{"formula": "B diffusion along the Σ11 (332)[1-10] symmetric tilt grain boundary in bcc W", "xc": "RPBE", "remark": "the same calculation in r2SCAN missed its lab check", "barrier to interstitial diffusion of B along [1-10] [eV]": 2.32, "barrier to interstitial diffusion of B along [11-3] [eV]": 1.00}
{"formula": "α-cristobalite SiO2(101) with 4.9 NH2 per nm²", "case": "reaction N-H* + SiH2(NEt2)2 → N-SiH2(NEt2)* + HNEt2 (first ligand exchange), 1.63 nm² cell", "xc": "r²SCAN+rVV10", "remark": "the surface is metastable, as it has a lower form", "top of the slab's occupied states referenced to vacuum before the step [eV]": -5.93, "E_LUMO of the slab vs. vacuum (before the step) [eV]": -0.50, "highest occupied level of the slab relative to the vacuum level after the reaction and removal of any gaseous product [eV]": -4.96, "lowest unoccupied eigenvalue of the final-state slab (E_vac = 0, any gas-phase product removed) [eV]": -0.55}
{"formula": "RuSi", "sg": "Pm-3m", "case": "Ca on Si's site", "xc": "PBEsol on r²SCAN geometries", "remark": "not checked against measurements; may not be converged with the cell's size", "solution energy of Ca relative to bulk Ca and bulk Si [eV]": 1.47}
{"formula": "monoclinic Ga2O3", "case": "carbon–vacancy defect pair (CO–VO), on O bonded to 4 Ga at 2.01 Å on average and O bonded to 3 Ga at 1.87 Å on average, magnetization 1 μB per cell at charge +3 and 0 μB per cell at charge +2", "xc": "HSE06", "remark": "one charge is never the lowest (negative U); the pair isn't bound at some charges; such values missed their lab check", "emission FWHM at 0 K for electron capture in charge state +3 [eV]": 0.57}
{"formula": "HfN", "sg": "#225", "case": "vacancy-mediated migration of magnesium, Hf-site substitutional–vacancy pair, vacancy also on the Hf site", "xc": "RPBE on r²SCAN geometries", "remark": "not checked against measurements; activation energies built on it missed their lab check", "migration energy for three-dimensional diffusion [eV]": 4.10, "energy of the highest solute–vacancy exchange transition state above the lowest-energy solute–vacancy pair [eV]": 2.22}
{"formula": "W monomer on a monolayer of Au strained pseudomorphically to Ru(0001)", "xc": "transition-state theory on PBEsol with r²SCAN+rVV10's prefactor", "remark": "not checked against measurements; the adatom is metastable, as it's lower once it enters or rearranges the surface; functionals disagree on its spin; the added element's arrangement is assumed; the prefactor is assumed, and may be tenfold off", "single-path rate of place exchange between adatom and surface atom at 25 °C [s⁻¹]": 78000, "single-path rate of place exchange between adatom and surface atom at 100 °C [s⁻¹]": 2.5e+06, "single-path rate of place exchange between adatom and surface atom at 250 °C [s⁻¹]": 1.3e+08, "single-path rate of place exchange between adatom and surface atom at 400 °C [s⁻¹]": 1.1e+09}
{"formula": "shorted capacitor of wurtzite Al0.67Sc0.33N (0001) on Pt(111) and under Hf-ended HfN(111)", "case": "8 cation planes thick, ordered alloy with zigzag chains of the rarer cation, fcc Pt and rock-salt HfN strained to fit the film, abrupt single-domain model, polarized away from the top interface", "xc": "r²SCAN+rVV10", "remark": "not checked against measurements", "mid-film out-of-plane polarization as a fraction of the bulk value [%]": 106}
{"formula": "third TS in breaking the Si-Si bond of the silicon model cluster Si(SiH3)(OH)2-SiH3 with OH⁻ ions in water", "case": "6 further explicit waters, etchant at 1 mol/L, associative path; at this point: H transfer", "xc": "B3LYP-D4/C-PCM", "interatomic distance r(Si-Si) for the bond to the departing group [Å]": 4.112, "magnitude of the imaginary frequency ν‡ [1/cm]": 1017}
{"formula": "monoclinic HfO2", "case": "niobium–vacancy defect pair (NbHf–VO), charge +2, spin 1/2, on the O site with 3 Hf at a mean 2.08 Å, about C1 symmetry, nucleus: Hf with 6 O at 2.02 to 2.21 Å, 3.47 Å from the atom with the most spin", "xc": "r²SCAN on HSE06 geometries", "remark": "hardly checked against measurements for such a metal; the isotropic part lacks core polarization", "Hf-177 isotropic HFCC [MHz]": 23.5, "axial part (A∥ − A_iso)/2 of the ¹⁷⁷Hf hyperfine tensor [MHz]": 5.92}
{"formula": "a free-standing (101) film of 6 cation layers cut from tetragonal (P42/nmc) HfO2", "case": "indexed on a 3.6 × 3.6 × 5.2 Å cell, with 2 H2O taken up on each face, doped with 2 Y for Hf and 1 O vacancy per 45 Å² cell, dopants in the second cation layer at the face with the lower vacuum level before doping", "xc": "PBEsol on r²SCAN+rVV10 geometries", "remark": "not checked against measurements", "solution energy relative to bixbyite Y2O3 and monoclinic HfO2 [eV per Y]": -0.364}
{"formula": "wurtzite GaN", "sg": "P63mc", "case": "As on N's site next to Cd on Ga's site, in its lowest form at each charge", "xc": "r2SCAN", "remark": "not checked against measurements", "P_min (q = 0), lowest principal value of the elastic dipole tensor Pij (P > 0 for expansion) [eV]": 22.1, "P2 (q = 0), elastic dipole tensor eigenvalue with P1 ≤ P2 ≤ P3 (positive for expansion) [eV]": 32.0, "highest principal component of the elastic dipole tensor, P_max (charge state 0, positive for expansion of the host) [eV]": 33.2}
{"formula": "SiC", "sg": "P63mc", "case": "Sc on Si's site at the threading edge (a-type) dislocation, 4H polytype, Burgers vector 1/3⟨11-20⟩, line along [0001], glide plane (1-100), lowest core structure found, one defect per 10.1 Å of line", "xc": "r2SCAN", "shortest interatomic distance from Sc in the bulk crystal (charge state -1) [Å]": 2.11, "Lowdin charge of Sc, bulk defect in charge state -1 [e]": 1.06}
{"formula": "gas–solid reaction NiCl2(g) + HCOOH(g) -> Ni(s) + CO2(g) + 2 HCl(g)", "xc": "r²SCAN+rVV10//rev-vdW-DF2", "remark": "this method missed its lab check, putting depositions too far uphill", "ZPE-uncorrected reaction energy (electronic energies only) [eV]": -1.00, "free energy of reaction, ΔGr, at 200 °C and a partial pressure of 1 bar for each gas [eV]": -1.58, "free energy of reaction, ΔGr, at 300 °C and a partial pressure of 1 bar for each gas [eV]": -1.66, "free energy of reaction, ΔGr, at 400 °C and a partial pressure of 1 bar for each gas [eV]": -1.75}
{"formula": "single Pd atom adsorbed on Cu(100)", "xc": "PBEsol", "remark": "the same calculation in r2SCAN+rVV10 missed its lab check on metal adatoms", "adatom binding energy relative to the free atom (negative = bound) [eV]": -3.917}
{"formula": "second intermediate species formed as HBr splits the tungsten–oxygen bond of WO2(OH)-OWO2OH (a cluster mimicking WO3) in aqueous solution", "case": "3 further explicit waters, etchant at 1 mol/L, its parts already together, a path on which the metal first binds the new group; at this point: with the bond whole and a new group other than water on the metal", "xc": "B3LYP-D4/C-PCM", "length of the W–O bond to the leaving group [Å]": 2.275, "internuclear separation R(W–Br) of the new bond [Å]": 2.598, "angle between the newly bound group and the leaving group at the reaction center [degrees]": 81}
{"formula": "amorphous Ga-Zn-O with Ga:Zn = 2:1", "case": "Ga atom (bonded to 4 O; 3.77 Å from the defect) at an O vacancy (charge +2; the missing O was bonded to 3 Ga; nearest metals Ga at 1.9 Å, Ga at 1.9 Å, Ga at 2.1 Å, Ga at 3.2 Å and Zn at 3.5 Å)", "xc": "r2SCAN", "remark": "such values missed their lab check; a learned potential made the glass; includes a lasting rearrangement of the glass", "⁷¹Ga QCC (C_Q) [MHz]": -10.7, "electric-field-gradient (EFG) asymmetry η": 0.24}
{"formula": "Cu(P(CH3)3)(acac) adsorbed on Al-terminated θ-CuAl2(001) precovered with 1.6 acac per nm²", "case": "1.83 nm² cell, acac: acetylacetonate", "xc": "r²SCAN+rVV10//rev-vdW-DF2", "remark": "the same calculation in rev-vdW-DF2 missed its lab check on clean surfaces; the surface itself rearranges; an adsorbed state may be short-lived; it may split as it lands", "surface binding energy of the adsorbate, Eb (negative if bound) [eV]": -3.98}
{"formula": "GaAs(110) surface without adsorbates", "case": "reaction H2 → H* + H* (dissociative adsorption), lateral cell area of 1.35 nm²", "xc": "ωB97M-V//r²SCAN+rVV10", "remark": "r2SCAN+rVV10 missed its lab check on barriers", "activation barrier relative to the adsorbed state [eV]": 1.52, "ETS − E(separated reactants) [eV]": 1.41, "reverse activation energy [eV]": 1.10, "Ea,overall (largest energy increase from any state to a later one) [eV]": 1.52}
{"formula": "monoclinic ZrO2", "sg": "P21/c", "case": "Nb on Zr's site next to interstitial O, charge 0, spin 1/2, about C1 symmetry, nucleus: Zr with 8 O at 2.05 to 2.38 Å, 2.19 Å from the atom with the most spin", "xc": "HSE06", "remark": "this charge is never the stable one; the isotropic part lacks core polarization", "axial hyperfine parameter b of ⁹¹Zr (defined by A∥ = a + 2b) [MHz]": 0.50}
{"formula": "a-Al2O3/a-InGaZn4O7 stack", "case": "Zn atom (bonded to 4 O at 1.92 to 2.02 Å; 4.3 Å from the defect's centre; 5.1 Å into the amorphous InGaZn4O7 from the interface) at N on O's site with added H (charge +3; spin moment 1 μB; 5.8 Å into the amorphous InGaZn4O7 from the interface) in a stack", "xc": "r²SCAN ΔSCF on HSE06 geometries", "remark": "atoms' shifts narrowly missed their lab check; one small model of the interface; the mean of any spin-split line; includes a wider rearrangement of the stack; atoms move off their sites", "Zn 2p BE shift (reference: mean peak position inside the amorphous InGaZn4O7, defect absent) [eV]": 0.71}
{"formula": "reaction AlH3(N(CH3)3)* → AlH2(N(CH3)3)* + H* on Al/Ni-terminated NiAl(110) precovered with 1.2 iPr-amd per nm²", "case": "1.64 nm² cell, iPr-amd: N,N'-diisopropylacetamidinate", "xc": "r²SCAN+rVV10//rev-vdW-DF2", "remark": "the same calculation in rev-vdW-DF2 missed its lab check on clean surfaces' barriers; the clean surface's cell may differ in width", "difference in gas-referenced transition-state energy between the covered and clean surfaces (covered − clean) [eV]": 0.45}
{"formula": "addition reaction MoOCl3 + Si2H6 → Mo(SiH3O)(SiH3)Cl3 in the gas phase", "xc": "PBE0-D3(BJ)//ωB97X-D3(BJ)", "remark": "not checked against measurements", "298 K reaction enthalpy [kJ/mol]": -54.2}
{"formula": "aqueous species Au(C2H4NO2)(OH)⁻", "case": "linear, singlet, ligand bound by 1 amine N; ligand, in any protonation state: glycinate", "xc": "ωB97M-V/SMD//B3LYP-D4 with 12 explicit outer waters", "net IAO charge on the outer-sphere waters [e]": -0.48}
{"formula": "(111)-oriented bixbyite Y2O3 with a clean surface", "case": "ligand transfer O* + BF3 → O-BF2* + F*, which hands F to a top Y atom (originally bonded to 5 O), A = 1.94 nm² per surface cell", "xc": "transition-state theory on r²SCAN+rVV10", "remark": "not checked against measurements; the ligand ends on another atom", "common logarithm of the elementary-step rate constant in s⁻¹ at 150 °C, referenced to the adsorbed state": 8.0, "common logarithm of the elementary-step rate constant in s⁻¹ at 250 °C, referenced to the adsorbed state": 9.1, "common logarithm of the elementary-step rate constant in s⁻¹ at 350 °C, referenced to the adsorbed state": 9.9}